DFT results

Compound	Space group	Functional	Calculated smallest direct gap [eV]
Rb2AuICl6	Cmmm	HSE06 hybrid DFT	1.28
Rb2Hf3O7	P2/m, no. 10	HSE06 hybrid DFT	5.83